Simulation summary

| formula | space group | functional | m_e* [m₀] |
|---|---|---|---|
| PdSn(BO3)2 | P-1 | DFT (r2SCAN) | 2.40 |
| rhombohedral thallium scandium indium chloride (TlScIn2Cl6) | R-3, No. 148 | r2SCAN+rVV10 | 1.50 |
| SrCuNpO5 | P-1 | DFT (r2SCAN) | 3.50 |
| K2TlMnCl8 | P-1 | r2SCAN+U+rVV10 | 3.30 |
| Cs2NaRhI6 | Fm-3m | r2SCAN+rVV10 | 0.44 |
| monoclinic potassium sodium lead oxide (K3NaPb2O6) | C2/m, No. 12 | DFT (r2SCAN) | 0.41 |
| orthorhombic potassium magnesium sulfide (K2MgS2) | Ibam, No. 72 | r2SCAN+rVV10 | 0.34 |
| triclinic BrCl6Cs2Mo | P-1, No. 2 | r2SCAN+U+rVV10 | 3.50 |
| monoclinic lithium uranium tin selenide (Li2USnSe4) | P2/m, No. 10 | DFT (r2SCAN) | 3.90 |
| cubic Nb-Fe-Os-Al compound NbFeOsAl | F-43m, No. 216 | DFT (r2SCAN) | 0.24 |
| orthorhombic thallium silver fluoride (TlAgF5) | Immm, No. 71 | DFT (r2SCAN) | 2.00 |
| Y3NiAlS7 | P63 | DFT (r2SCAN) | 6.90 |